DFT results

InPt4Er [#216] | DFT (r2SCAN) | average Bader charge of Er 1.79 e | average Bader charge of Pt -0.62 e | average Bader charge of In 0.70 e
K3GdB6H24 [#14] | DFT (r2SCAN) | average Bader charge of K 0.88 e | average Bader charge of Gd 2.07 e | average Bader charge of B 1.79 e | average Bader charge of H -0.65 e
ULiRb2S4 [#10] | r²SCAN+rVV10 | average Bader charge of Rb 0.80 e | average Bader charge of Li 0.91 e | average Bader charge of U 2.18 e | average Bader charge of S -1.17 e
CaLaRh5As2 [P4/mmm] | DFT (r2SCAN) | average Bader charge of Ca 1.46 e | average Bader charge of La 1.40 e | average Bader charge of Rh -0.51 e | average Bader charge of As -0.17 e
PtRh2Ta [#123] | DFT (r2SCAN) | average Bader charge of Ta 1.69 e | average Bader charge of Rh -0.41 e | average Bader charge of Pt -0.86 e
ZrHf2Ca3P6 [#12] | DFT (r2SCAN) | average Bader charge of Ca 1.42 e | average Bader charge of Hf 1.98 e | average Bader charge of Zr 1.93 e | average Bader charge of P -1.69 e
AlNi6V3 [#11] | DFT (r2SCAN) | average Bader charge of V 0.88 e | average Bader charge of Ni -0.75 e | average Bader charge of Al 1.89 e
Ag2IrMg4 [#166] | DFT (r2SCAN) | average Bader charge of Mg 1.52 e | average Bader charge of Ir -2.52 e | average Bader charge of Ag -1.79 e
Na2CuP2O7 [C2/c] | r²SCAN+U | average Bader charge of Na 0.90 e | average Bader charge of Cu 1.28 e | average Bader charge of P 3.87 e | average Bader charge of O -1.54 e
HgLi4Cl6 [#8] | r²SCAN+rVV10 | average Bader charge of Li 0.92 e | average Bader charge of Hg 0.94 e | average Bader charge of Cl -0.77 e
ScZnKTe3 [#63] | r²SCAN+rVV10 | average Bader charge of K 0.81 e | average Bader charge of Zn 0.52 e | average Bader charge of Sc 1.71 e | average Bader charge of Te -1.01 e
AuTeBr7 [#2] | r²SCAN+rVV10 | average Bader charge of Au 0.52 e | average Bader charge of Te 1.42 e | average Bader charge of Br -0.28 e
Ti6RhBi2 [P-62m] | DFT (r2SCAN) | average Bader charge of Ti 1.02 e | average Bader charge of Rh -2.69 e | average Bader charge of Bi -1.70 e
La8As3SeS4 [R-3m] | r²SCAN+rVV10 | average Bader charge of La 1.61 e | average Bader charge of As -1.78 e | average Bader charge of Se -1.45 e | average Bader charge of S -1.53 e
C17H13ClO2 [#4] | r²SCAN+rVV10 | average Bader charge of C 0.09 e | average Bader charge of H 0.07 e | average Bader charge of O -1.08 e | average Bader charge of Cl -0.27 e
Pd6Au2Ga [P42/mnm] | DFT (r2SCAN) | average Bader charge of Pd -0.06 e | average Bader charge of Au -0.19 e | average Bader charge of Ga 0.76 e
Sn6Ti5Sc5 [#38] | DFT (r2SCAN) | average Bader charge of Sc 1.33 e | average Bader charge of Ti 0.97 e | average Bader charge of Sn -1.91 e
In2Pd3Sr [#191] | DFT (r2SCAN) | average Bader charge of Sr 1.41 e | average Bader charge of Pd -0.68 e | average Bader charge of In 0.31 e
Y6GeTe2Se3 [#12] | r²SCAN+rVV10 | average Bader charge of Y 1.68 e | average Bader charge of Ge -2.26 e | average Bader charge of Te -1.48 e | average Bader charge of Se -1.63 e
In3PtIrTi3 [#174] | DFT (r2SCAN) | average Bader charge of Ti 1.39 e | average Bader charge of Ir -1.83 e | average Bader charge of Pt -1.66 e | average Bader charge of In -0.23 e
InHgCl [#139] | r²SCAN+rVV10 | average Bader charge of Hg -0.05 e | average Bader charge of In 0.78 e | average Bader charge of Cl -0.74 e
Rb2NpP2O8 [#147] | r²SCAN+U | average Bader charge of Rb 0.89 e | average Bader charge of Np 2.73 e | average Bader charge of P 3.87 e | average Bader charge of O -1.53 e
MoGa2CaO6 [#15] | r²SCAN+U | average Bader charge of Ca 1.58 e | average Bader charge of Ga 1.93 e | average Bader charge of Mo 2.39 e | average Bader charge of O -1.31 e
Sn2Sr3O7 [#63] | DFT (r2SCAN) | average Bader charge of Sr 1.61 e | average Bader charge of Sn 2.57 e | average Bader charge of O -1.42 e
C15H18N2 [#2] | r²SCAN+rVV10 | average Bader charge of C 0.11 e | average Bader charge of H 0.06 e | average Bader charge of N -1.34 e
Co2Nb4N [#227] | DFT (r2SCAN) | average Bader charge of Nb 0.91 e | average Bader charge of Co -0.92 e | average Bader charge of N -1.78 e
CuIrRh2 [#123] | DFT (r2SCAN) | average Bader charge of Rh -0.06 e | average Bader charge of Ir -0.04 e | average Bader charge of Cu 0.16 e
Pd2ZrSc [#123] | DFT (r2SCAN) | average Bader charge of Sc 1.59 e | average Bader charge of Zr 1.46 e | average Bader charge of Pd -1.52 e
CaB3O3(OH)5·H2O [P-1] | r²SCAN+rVV10 | average Bader charge of Ca 1.65 e | average Bader charge of H 0.63 e | average Bader charge of B 2.43 e | average Bader charge of O -1.49 e
Ba2LaGeS5 [Cmc21] | r²SCAN+rVV10 | average Bader charge of Ba 1.50 e | average Bader charge of La 1.90 e | average Bader charge of Ge 1.03 e | average Bader charge of S -1.19 e
Pt4Ca7Sr3 [#12] | DFT (r2SCAN) | average Bader charge of Sr 1.20 e | average Bader charge of Ca 1.02 e | average Bader charge of Pt -2.69 e
AlLa3Se6 [#36] | r²SCAN+rVV10 | average Bader charge of La 1.87 e | average Bader charge of Al 2.23 e | average Bader charge of Se -1.31 e